crystal & space group & case & functional & computed band gap [eV] \\
\hline
RbZn₄P₂As & P4/mmm & - & r2SCAN+rVV10 & 0.5 \\
InGeS₃ & C2/m & - & HISS & 1.8 \\
Y2Sc2InN5 & Immm & - & optB86b-vdW & 0.6 \\
SnSi3O8 & C2/m & - & PBEsol & 3.4 \\
ScPdNiIn & F4̄3m & - & PBEsol & 0.0 \\
CdSnZn₂Te₄ & C2/m & (010)-plane biaxial strain: +1% & r2SCAN+SOC & 0.0 \\
HfZr3Au8 & Immm & - & HSE06 & 0.0 \\
B2PAs & Pmc21 & - & HSE06 & 1.5 \\
Hg3ZnS2Te2 & Pmm2 & - & HSE06 & 0.2 \\
In₆P₄AsSb & P3m1 & - & LDA & 0.0 \\
WRuCoNi & Pmmm & - & r2SCAN & 0.0 \\
ordered NaIn₀.₅Ga₀.₅S₂ & I4̄ & - & GW (G0W0 from PBEsol) & 3.6 \\
CaLaAsTe & R3m & - & HSE06 & 1.3 \\
tin(IV) fluoride & I4₁md & - & HSE06 & 5.4 \\
VCo & Pm3̄m & - & WC+SOC & 0.0 \\
Ca₂Mg₂AsSe₂Cl & Imm2 & - & PBEsol+D3 & 1.6 \\